Calculated properties

We ran r2SCAN meta-GGA on rhombohedral Ta$_{7}$Zr$_{9}$N$_{24}$ (space group R3) and found that its density is 8.10 g/cm³, its cohesive energy is 7.08 eV/atom and its states at Fermi level is 0.29 per eV per atom.
When Ag4CuCd7In4Se15At (space group P1) is calculated with HSEsol, the density is 5.89 g/cm³ and the energy above competing phases is 26 meV/atom.
We ran r2SCAN meta-GGA on cubic Zr$_{4}$As$_{3}$ (space group I-43d) and found that its density is 7.20 g/cm³, its energy above competing phases is 62 meV/atom, its cohesive energy is 5.66 eV/atom and its states at Fermi level is 0.62 per eV per atom.
Experimentally, CaGeO3 (perovskite, Pnma) has a density of 5.17 g/cm³. We ran r2SCAN meta-GGA on rhombohedral CaGeO$_{3}$ (space group R-3) and found that its density is 4.61 g/cm³, its energy above competing phases is 83 meV/atom and its cohesive energy is 5.35 eV/atom.
We ran vdW-DF-cx on TaSeI (space group C2/m) and found that its density is 8.53 g/cm³, its energy above competing phases is 17 meV/atom and its states at Fermi level is 0.52 per eV per atom.
When monoclinic WHoO$_{4}$Cl (space group C2/m) is calculated with r2SCAN meta-GGA, the density is 6.21 g/cm³ and the energy above competing phases is -19 meV/atom.
When rhombohedral Mg$_{3}$CaLiN$_{3}$ (space group R3m) is calculated with r²SCAN+rVV10, the density is 2.82 g/cm³, the energy above competing phases is 9 meV/atom and the cohesive energy is 3.90 eV/atom.
When tetragonal Al$_{2}$MgSe$_{4}$ (space group I-4) is calculated with r²SCAN+rVV10, the density is 3.73 g/cm³, the energy above competing phases is -21 meV/atom and the cohesive energy is 4.02 eV/atom.
When cubic Al$_{4}$Ga$_{13}$Cs$_{6}$Si$_{4}$As$_{13}$ (space group F-43m) is calculated with r²SCAN+rVV10, the density is 4.99 g/cm³, the cohesive energy is 3.30 eV/atom and the states at Fermi level is 0.207 per eV per atom.
We ran r2SCAN meta-GGA on tetragonal Ga$_{3}$F$_{8}$ (space group I4/mmm) and found that its density is 3.14 g/cm³, its energy above competing phases is 39 meV/atom and its cohesive energy is 4.15 eV/atom.
When cubic ZnMg$_{3}$Te$_{4}$ (space group P-43m) is calculated with r2SCAN meta-GGA, the density is 4.15 g/cm³ and the cohesive energy is 2.88 eV/atom.
We ran r2SCAN meta-GGA on orthorhombic InMo$_{4}$Ti$_{2}$ (space group Pnma) and found that its density is 8.59 g/cm³, its energy above competing phases is 238 meV/atom, its cohesive energy is 4.85 eV/atom and its states at Fermi level is 0.95 per eV per atom.